With r²SCAN, we obtain for the Cu2HgSiSe3S(010) surface (Cm, #8) (top layer Cu, then Se, from the bulk band edges) an ionization potential of 5.39 eV. With r²SCAN with HSE06 band edges, we obtain for an indium interstitial in indium fluoride (R-3c, #167) (under the most favorable growth conditions for the defect) (remark: further charges may be stable) a ΔHf (EF = E_VBM + Eg/2) of -3.11 eV. With r²SCAN, we obtain for the intermetallic Ni2VSn(100) surface (C2/m, #12) (top layer a half-occupied layer of Sn, then Ni) a local magnetic moment of the topmost V atoms of 1.40 Bohr magnetons. With r²SCAN with HSE06 band edges, we obtain for a lanthanum antisite on the barium site in barium lanthanum niobium oxide (Ba2LaNbO6) (C2/m, #12) (remark: further charges may be stable) a spectral width of the emission at room temperature (h⁺ capture, initial q = 0) of 0.63 eV. With r²SCAN+U, we obtain for the Zn2VO(PO4)2(310) surface (I4cm, #108) (top layer O, then O, O and ZnOP, from the bulk band edges) an electron affinity χ of 4.52 eV. Calculations on terbium on the copper site in copper gallium aluminum selenide (Cu3GaAl2Se6) (C2, #5) (lattice site 2a (0 0 0), growth environment most favourable for its incorporation) with r²SCAN with HSE06 band edges (remark: further charges may be stable) yield a ΔHf (EF = E_VBM + Eg/2) of 2.77 eV. Calculations on carbon on the phosphorus site in potassium sodium tin phosphide (K3Na2SnP3) (Cmce, #64) (8f site at (0, 0.2, 0.41)) with HSE yield a (+1/+2) level relative to the valence band maximum of 0.09 eV, a (+1/+2) level's depth below the conduction band minimum of 1.74 eV, a (0/+1) level relative to the valence band maximum of 0.43 eV, a (0/+1) level's depth below the conduction band minimum of 1.39 eV, a (−1/0) level relative to the valence band maximum of 1.24 eV and a (−1/0) level's depth below the conduction band minimum of 0.58 eV. Calculations on a (001)-oriented surface of niobium phosphide (Nb7P4) (C2/m, #12) (top layer Nb, then NbP and, on the other side, top layer Nb, then Nb and P) with r²SCAN yield an averaged surface energy E_surf of 2.21 J/m^2 and a mean direction-averaged surface stress (tensile positive) of 0.1 N/m.